Computed values

| crystal | space group | case | functional | remark | result | measured |
|---|---|---|---|---|---|---|
| ordered Ba2Si0.5Ge0.5 | R-3m | - | PBEsol | - | elastic constant C44 14.58 GPa; Poisson's ratio (Hill average) 0.300; longitudinal speed of sound in a polycrystal 2.888 km/s; transverse speed of sound in a polycrystal 1.542 km/s; elastic Debye temperature 149.8 K | - |
| Y2TiNbGe2 | P-4m2 | on the lattice of Sc2TiNbGe2 | r²SCAN | - | mean distance to the nearest neighbour 2.743 Å; mean distance from the Y site to its 5 nearest neighbours 2.877 Å | - |
| BaTa2O6 | P-31m | +1.6% biaxial strain in the (0001) plane | DD-r2SCANH | - | calculated band gap 6.70 eV | unstrained BaTa2O6 (orthorhombic): band gap 4.1 eV |
| SrCaGe2TeS3 | Pm | - | LDA | - | mean electron effective mass 0.62 m_e | - |
| In4AlGaP2As4 | Cm | +1.5% biaxial strain in the (001) plane, other dimensions held | PET-MAD-S 1.6+D3(BJ) (machine-learned potential) | without LO-TO splitting | highest zone-center phonon frequency 348 cm-1 | - |
| cadmoselite (CdSe) | - | +1% uniaxial strain along [1-100] | r²SCAN | - | mean transverse strain -0.360 % | - |
| BaSr3S4 | P4/mmm | - | PBEsol | - | elastic Debye temperature 308.5 K | - |
| Pd2Ag3 | R-3m | - | PET-OMat-S (machine-learned potential) | - | lowest optical phonon at the zone centre (negative if imaginary) 45.08 cm⁻¹ | - |
| MgGeN2 | I-42d | at 9 GPa | r²SCAN | - | volume 11.2 Å³/atom | - |
| ordered In0.25Al0.75P | I-42m | - | r²SCAN | - | lowest optical phonon at the zone centre (negative if imaginary) 113.2 cm⁻¹; mean lattice thermal conductivity at 300 K 30.47 W/(m K); lattice thermal conductivity across the c axis at 300 K 31.46 W/(m K); lattice thermal conductivity along the c axis at 300 K 28.47 W/(m K); mean lattice thermal conductivity at 300 K with a single isotope of each element 30.55 W/(m K) | - |
| YGa2Ge2 | P-3m1 | - | MACE-MPA-0 (machine-learned potential) | without LO-TO splitting | highest zone-center phonon frequency 183 cm-1 | - |
| TaTiC | Cm | - | PBEsol | - | elastic Debye temperature 446.1 K | - |
| HfSn2Se6 | C2/m | - | rVV10 | - | bulk modulus 34 GPa | - |
| Zn6Se5O | P31m | - | HSE06 | - | calculated band gap 1.72 eV | - |
| GaAlAsSb | Pmc21 | +1% biaxial strain in the (100) plane | HSE06 | - | calculated band gap 0.80 eV | - |
| InGa3Al2P6 | P3m1 | - | r²SCAN | - | lowest optical phonon at the zone centre (negative if imaginary) 46.41 cm⁻¹; mean lattice thermal conductivity at 300 K 37.21 W/(m K); lattice thermal conductivity across the c axis at 300 K 45.52 W/(m K); mean lattice thermal conductivity at 300 K with a single isotope of each element 37.99 W/(m K) | - |